DFT results

When In₂MnO₄ [Fd3̄m, cubic] (600 K) is calculated with r²SCAN+U, the frequency at 50% cumulative lattice thermal conductivity is 50 cm^-1 and the frequency at 90% cumulative lattice thermal conductivity is 132 cm^-1.

When La3BeCrS7 [P63] is calculated with r²SCAN, the ΔHf is -1.98 eV per atom.

When BiLa₃O₆ [R3̄, rhombohedral] is calculated with r²SCAN, the nearest-neighbour bond length d(Bi–O) is 2.37 Å and the nearest-neighbour bond length d(La–O) is 2.38 Å.

When BiAlTeCl4 [I-4] is calculated with r²SCAN+rVV10 and r²SCAN, the wavenumber of the most intense Raman band is 62 cm^-1, the percent of the area under the Raman spectrum due to the strongest band is 15, the scattering efficiency of the strongest Raman line is 600 ×10⁻⁹ per cm per sr, the differential Raman cross section per unit volume summed over all lines is 4000 ×10⁻⁹ per cm per sr and the mean optical dielectric constant is 3.95.

We ran r²SCAN on NiC₄N₆ [P4₂/mnm, tetragonal] (remark: without LO-TO splitting) and found that its ω_max(Γ) is 2348 cm^-1.

We ran r²SCAN on In₄GeS₃ [I4/mmm, tetragonal] (300 K) and found that its median mean free path of heat carriers is 7.3 nm, its median group velocity of heat-carrying phonons is 2.1 km/s and its median relaxation time of heat-carrying phonons is 3.6 ps.

We ran r²SCAN + SOC on electrons in Sr2LuNbO6 [P21/c] and found that its thermoelectric power (TEP) at 600 K with doping of 1e+18 per cubic centimetre is -715 μV/K, its thermoelectric power (TEP) at 600 K with doping of 1e+19 per cubic centimetre is -518 μV/K, its thermoelectric power (TEP) at 600 K with doping of 1e+20 per cubic centimetre is -328 μV/K and its thermoelectric power (TEP) at 600 K with doping of 1e+21 per cubic centimetre is -157 μV/K.

When KCuO [I4/mmm] is calculated with r²SCAN + SOC (remark: The undoped crystal's own electrons and holes change the coefficient by 10 μV/K or more up to 10¹⁸ per cm³ at 900 K, and the second set's often at heavier doping and lower temperature too. Those values hang on the gap, and on giving electrons and holes the same relaxation time. r2SCAN usually makes a gap too narrow; The holes are so heavy that they may hop rather than move in bands, which the calculation assumes), the ni(900 K) is 2.4e+16 cm⁻³.

We ran HSE on W₂Sr₃O₉ [C2/c, monoclinic] and found that its ε∞ is 4.09, its refr. index is 2.02, its double refraction is 0.110, its reflectance R (hν < Eg) is 0.114 and its electronic polarizability is 21.9 Å³ per formula unit.

We ran r²SCAN+U+rVV10 on Co₃NiO₈ [R3̄m, rhombohedral] (300 K) and found that its frequency at 50% cumulative lattice thermal conductivity is 126 cm^-1 and its frequency at 90% cumulative lattice thermal conductivity is 296 cm^-1.

When Ag₃Ge₅P₆ [I4̄3m, cubic] is calculated with r²SCAN, the static dielectric constant κ is 18.1.

When SrBa₂Te₃ [Immm, orthorhombic] is calculated with r²SCAN+rVV10 and r²SCAN, the Fröhlich α (holes) is 1.97, the hole polaron stabilization energy is 37 meV, the polaron mass for holes is 0.89 m0 and the average energy of the polar longitudinal-optic modes is 18 meV.

We ran r²SCAN on ScBi₂YO₆ [R3, rhombohedral] (remark: without LO-TO splitting) and found that its ω_max(Γ) is 636 cm^-1.

We ran r²SCAN on LaYO₂CN₂ [P3m1, trigonal] and found that its average frequency weighted by the La partial VDOS is 151 cm^-1, its average frequency weighted by the Y partial VDOS is 179 cm^-1, its average frequency weighted by the C partial VDOS is 845 cm^-1, its average frequency weighted by the O partial VDOS is 397 cm^-1 and its average frequency weighted by the N partial VDOS is 539 cm^-1.

We ran r²SCAN on Sc₃LaS₆ [P2₁/m, monoclinic] and found that its rms vibrational amplitude of La in the a direction at 298 K is 0.083 Å, its root mean square displacement (RMSD) of La along the crystallographic b axis at 298 K is 0.069 Å, its 298 K rms displacement ⟨u_c²⟩^(1/2) of lanthanum atoms is 0.080 Å, its rms vibrational amplitude of Sc in the a direction at 298 K is 0.092 Å, its root mean square displacement (RMSD) of Sc along the crystallographic b axis at 298 K is 0.085 Å and its 298 K rms displacement ⟨u_c²⟩^(1/2) of scandium atoms is 0.089 Å.

When NiFe₂P₃O₁₂ [R3̄c, rhombohedral] is calculated with r²SCAN+U, the first moment of the normalized phonon density of states is 461 cm^-1, the equivalent Debye temperature for the first phonon frequency moment is 883 K, the largest gap in the vibrational density of states (VDOS) is 307 cm^-1, the ZPE is 85.6 meV per atom and the mass-specific isochoric heat capacity at 298 K is 0.668 J/(g K).

We ran r²SCAN on CaSr₂F₇ [C2/m, monoclinic] (remark: has imaginary modes; without LO-TO splitting) and found that its ω_max(Γ) is 362 cm^-1.

We ran r²SCAN+U and HSE06 on NiTi(PO4)2 [R3] and found that its highest longitudinal piezoelectric constant e is 0.19 C/m², its largest longitudinal piezoelectric charge coefficient is 1.2 pC/N, its maximum shear piezoelectric coefficient d is 2.2 pC/N, its abs(dh) is 0.8 pC/N, its maximum longitudinal piezoelectric voltage coefficient is 13.1 mV m/N and its (k_t²)_max is 0.2 %.

We ran r²SCAN on Y₃LuO₆ [C2, monoclinic] and found that its C44 is 76.7 GPa, its C55 is 57.0 GPa, its C66 is 76.6 GPa, its C15 is 0.2 GPa, its C25 is 0.0 GPa and its C35 is 0.2 GPa.

We ran r²SCAN and r²SCAN+rVV10 on RhSF [P3m1, trigonal] and found that its ordinary refractive index is 3.336 and its n (E ∥ c) is 2.015.

We ran r²SCAN on Ga₂Sr₅N₄ [Cmce, orthorhombic] (300 K) and found that its median mean free path of heat carriers is 36 nm, its median group velocity of heat-carrying phonons is 2.4 km/s and its median relaxation time of heat-carrying phonons is 13 ps.

We ran r²SCAN on Nb₂Li₂SeS₃ [P3m1, trigonal] and found that its single-axis rms displacement u_rms (Li, 298 K) is 0.132 Å, its single-axis rms displacement u_rms (Nb, 298 K) is 0.062 Å, its single-axis rms displacement u_rms (Se, 298 K) is 0.070 Å and its single-axis rms displacement u_rms (S, 298 K) is 0.072 Å.

When ZrHg3 [Pm-3m] is calculated with r²SCAN, the superconducting Tc (mu* = 0.10) is 2.3 K and the superconducting Tc (mu* = 0.16) is 1.1 K.

When hole carriers in CaBaAs₂ [P6̄m2, hexagonal] is calculated with HSE06 + SOC, the peak τ-scaled power factor σS²/τ at 300 K is 3.7 ×10¹⁰ W/(m K² s), the peak τ-scaled power factor σS²/τ at 600 K is 13 ×10¹⁰ W/(m K² s) and the peak τ-scaled power factor σS²/τ at 900 K is 28 ×10¹⁰ W/(m K² s).

We ran r²SCAN on Ba₄NaSb₃O₁₂ [Im3̄m, cubic] (600 K) and found that its frequency at 50% cumulative lattice thermal conductivity is 54 cm^-1 and its frequency at 90% cumulative lattice thermal conductivity is 248 cm^-1.

We ran r²SCAN on Hf₂AgTeO₈ [Cmmm, orthorhombic] (600 K) and found that its frequency at 50% cumulative lattice thermal conductivity is 76 cm^-1 and its frequency at 90% cumulative lattice thermal conductivity is 239 cm^-1.

When Zn₂K₂RbF₇ [I4/mmm, tetragonal] (300 K) is calculated with r²SCAN, the third-order anharmonic force in classically sampled thermal configurations as a percent of the harmonic force is 25, the percentage contribution of four-phonon processes to the scattering of heat-carrying phonons is 16 and the Wigner coherence term as a percentage of total κL is 18.

We ran r²SCAN+rVV10 on SrMgBiF [P4/nmm] (at 300 K) and found that its median mean free path of heat carriers is 15 nm, its median group velocity of heat-carrying phonons is 1.7 km/s and its median relaxation time of heat-carrying phonons is 11 ps.

We ran r²SCAN+U on BiNi2FeO6 [R3] and found that its 298 K rms displacement ⟨u_c²⟩^(1/2) of bismuth atoms is 0.060 Å, its square root of the mean-square displacement (MSD) of Bi along an axis normal to c at 298 K is 0.056 Å, its 298 K rms displacement ⟨u_c²⟩^(1/2) of nickel atoms is 0.069 Å, its square root of the mean-square displacement (MSD) of Ni along an axis normal to c at 298 K is 0.064 Å, its 298 K rms displacement ⟨u_c²⟩^(1/2) of iron atoms is 0.068 Å and its square root of the mean-square displacement (MSD) of Fe along an axis normal to c at 298 K is 0.065 Å.

When NiAs-type AlP is calculated with r²SCAN, the ΔHf is -0.44 eV per atom. Experimentally, AlP (F-43m) has a formation enthalpy of -166.5 kJ/mol (single crystal, 298 K).

When hole carriers in SrGa₂P₄O₁₄ [P1̄, triclinic] is calculated with HSE06 + SOC (remark: The holes are so heavy that they may hop rather than move in bands, which the calculation assumes), the thermoelectric power (TEP) at 900 K with doping of 1e+18 per cubic centimetre is 817 μV/K, the thermoelectric power (TEP) at 900 K with doping of 1e+19 per cubic centimetre is 618 μV/K, the thermoelectric power (TEP) at 900 K with doping of 1e+20 per cubic centimetre is 420 μV/K and the thermoelectric power (TEP) at 900 K with doping of 1e+21 per cubic centimetre is 223 μV/K.

When RuB [P6̄m2, hexagonal] is calculated with r²SCAN, the Eliashberg coupling constant λ is 0.24, the proportion of the total e-ph coupling strength λ carried by the three lowest-lying branches is 78 %, the SC transition temperature (Tc) is 0.00 K, the superconducting critical temperature Tc (anisotropic calculation) is 0.00 K, the phonon-enhanced Sommerfeld coefficient is 1.5 mJ/(K² mol of formula units) and the sum of the spin-up and spin-down DOS at the Fermi energy is 0.25 per eV per atom.